We ran AM05 on Hg2STe in P4/nmm (at 3 GPa) and found that its density of states N(E) averaged over approximately EF ± 0.2 eV is 0.447 states/eV per atom.
We ran MS2 on Ti5C2N3 in R-3m (-3% isotropic strain within the (0001) plane) and found that its density of states N(E) averaged over approximately EF ± 0.2 eV is 0.300 states/eV per atom, its strain energy is 36.99 meV atom⁻¹ and its average in-plane normal stress (+ tensile, − compressive) is -20.21 GPa.
We ran DFT-PBE on Sr2SbVO6 in Pm (+2% uniaxial strain parallel to [100]) and found that its density of states N(E) averaged over approximately EF ± 0.2 eV is 0.171 states/eV per atom, its electron spin polarization in an energy window around EF is 70.82 %, its highest spin magnetic moment among all atomic sites is 0.623 Bohr magnetons, its strain energy is 1.574 meV atom⁻¹ and its longitudinal stress in uniaxial tension (+) or compression (−) is 1.638 GPa.
We ran DFT (LDA) on Sn2SSe2Te in P3m1 and found that its density of states N(E) averaged over approximately EF ± 0.2 eV is 0.560 states/eV per atom.
When Hf2CoNi2Si4 in Imm2 (at 6 gigapascals) is calculated with DFT-PBE, the density of states N(E) averaged over approximately EF ± 0.2 eV is 0.461 states/eV per atom.
We ran revPBE on Ir3NiSi4 in Pm and found that its density of states N(E) averaged over approximately EF ± 0.2 eV is 0.258 states/eV per atom.
We ran SCAN on Ti2PtAu in P4/mmm and found that its density of states N(E) averaged over approximately EF ± 0.2 eV is 1.188 states/eV per atom.
We ran DFT-PBEsol on ScTaN2 in P6_3/mmc (+1.5% shear deformation between [11-20] and [0001]) and found that its density of states N(E) averaged over approximately EF ± 0.2 eV is 0.018 states/eV per atom, its strain energy is 1.567 meV atom⁻¹ and its tangential stress is 3.133 GPa.
We ran DFT-PBEsol on Ni2Cu3Al2 in R3m (-3% isotropic strain within the (0001) plane) and found that its density of states N(E) averaged over approximately EF ± 0.2 eV is 0.492 states/eV per atom.
We ran WC on rocksalt lanthanum monosulphide and found that its density of states N(E) averaged over approximately EF ± 0.2 eV is 0.546 states/eV per atom and its Fermi velocity averaged over the Fermi surface is 7.244 10⁵ m/s.
When PbVCSn in Pmm2 is calculated with DFT (LDA), the density of states N(E) averaged over approximately EF ± 0.2 eV is 0.641 states/eV per atom.
We ran DFT-r2SCAN on LaPd5 in P6/mmm and found that its density of states N(E) averaged over approximately EF ± 0.2 eV is 0.831 states/eV per atom.
We ran revPBE on HfZr2CN2 in Immm and found that its density of states N(E) averaged over approximately EF ± 0.2 eV is 0.274 states/eV per atom.
When SnWTe4 in P-6m2 is calculated with LDA (VWN) (remark: doubtful: the k-mesh, or the interpolation on it, may be too coarse), the density of states N(E) averaged over approximately EF ± 0.2 eV is 0.388 states/eV per atom.
When CoAu2Ag in C2/m (uniaxial ε_[100] = +1.6%, ε⊥ = 0) is calculated with DFT-PBEsol, the density of states N(E) averaged over approximately EF ± 0.2 eV is 1.030 states/eV per atom, the Fermi velocity averaged over the Fermi surface is 2.770 10⁵ m/s, the electron spin polarization in an energy window around EF is -70.42 %, the highest spin magnetic moment among all atomic sites is 1.770 Bohr magnetons, the strain energy is 2.611 meV atom⁻¹ and the longitudinal stress in uniaxial tension (+) or compression (−) is 3.369 GPa.
When MgReSbBi in I4/mmm (at 2 gigapascals) is calculated with WC, the density of states N(E) averaged over approximately EF ± 0.2 eV is 0.778 states/eV per atom.
We ran DFT-PBEsol on PdPtTe2 in P-3m1 and found that its density of states N(E) averaged over approximately EF ± 0.2 eV is 0.530 states/eV per atom.
We ran RPBE on TaMoN2 in Pmm2 and found that its density of states N(E) averaged over approximately EF ± 0.2 eV is 0.408 states/eV per atom and its Fermi velocity averaged over the Fermi surface is 4.235 10⁵ m/s.
When hcp indium metal is calculated with RPBE, the density of states N(E) averaged over approximately EF ± 0.2 eV is 0.474 states/eV per atom and the Fermi velocity averaged over the Fermi surface is 13.01 10⁵ m/s.
When Co4NiGe in P-6m2 (at 7.5 gigapascals) is calculated with MS2, the density of states N(E) averaged over approximately EF ± 0.2 eV is 0.835 states/eV per atom, the electron spin polarization in an energy window around EF is -46.66 % and the highest spin magnetic moment among all atomic sites is 1.804 Bohr magnetons.
When ZrSi3C4 in Pmm2 is calculated with vdW-DF, the density of states N(E) averaged over approximately EF ± 0.2 eV is 0.141 states/eV per atom.
When MoReS2Se2 in P3m1 is calculated with DFT-r2SCAN, the density of states N(E) averaged over approximately EF ± 0.2 eV is 0.467 states/eV per atom.
When HfZrSiGe in Pm (-2% isotropic strain within the (001) plane) is calculated with DFT-r2SCAN, the density of states N(E) averaged over approximately EF ± 0.2 eV is 0.285 states/eV per atom, the strain energy is 11.66 meV atom⁻¹ and the average in-plane normal stress (+ tensile, − compressive) is -5.391 GPa.
We ran LAK on TiReS2Se2 in P-6m2 (-1.5% isotropic strain within the (0001) plane) and found that its density of states N(E) averaged over approximately EF ± 0.2 eV is 0.466 states/eV per atom and its electron spin polarization in an energy window around EF is 95.82 %.